monoclinic Ta2Nb2Si3Ge (Pm, monoclinic) by PBEsol → avg. NN distance at the Ta site (12 neighbors) 2.855 Å
TaNbAl6 (C2/m) by PBEsol → avg. NN distance at the Ta site (12 neighbors) 2.812 Å